1. ZnSe, thin film exposing the (10-10) face, with a thickness of about 10 Å: DFT (PBE) electron affinity 4.0 eV
2. ordered In0.5Ga0.5S0.25Se0.75 [Cm]: PBE+D3(BJ) hole mass (harmonic mean over directions) 0.195 m_e
3. ordered PtS0.25Se1.75 [Pm]: r2SCAN meta-GGA density of states within about 0.4 eV of the Fermi level 0.179 states/eV per atom
4. Ni2PAs [P-6m2]: DFT (PBEsol) volume 13 Å³ per atom